Calculations on orthorhombic CuGe2Bi3 (space group Imm2) with DFT-PBEsol (remark: metallic, and in good metals electrons carry most of the heat; the lattice part leaves out scattering by electrons, so may be too high) yield a lowest optical phonon frequency at Γ (imaginary shown as negative) of 33.91 cm-1, a mean phonon thermal conductivity κ_ph at a temperature of 300 K of 4.596 W m-1 K-1 and a mean κ_lat of the monoisotopic crystal at T = 300 K of 4.626 W m-1 K-1.

With PET-MAD-S 1.6 (machine-learned potential), we obtain for hexagonal NaAgF2 (space group P63/mmc) a lowest optical phonon frequency at Γ (imaginary shown as negative) of 51.52 cm-1.

Calculations on TiNb2Ru (space group F-43m) (at 9 GPa) with N12 yield a lowest optical phonon frequency at Γ (imaginary shown as negative) of 195.5 cm-1.

Calculations on hexagonal CsBC (space group P63/mmc) with DFT-PBEsol yield a lowest optical phonon frequency at Γ (imaginary shown as negative) of 49.82 cm-1, an optical reflectance for 589 nm light of 30.30 %, an absorption index k at 589 nm of 1.123 and an absorption index k at 193 nm of 0.798.